| formula | symmetry | system | theory | distance from Ag to O (the 6 nearest O) [Å] | stretching force constant between Ag and O (the 6 nearest O) [eV/Å²] |
|---|---|---|---|---|---|
| rhombohedral GaInZnO4 | R3m | Ag_In center, ordered supercell, q = 0, 2 unpaired spins | r²SCAN | 2.21 | 4.1 |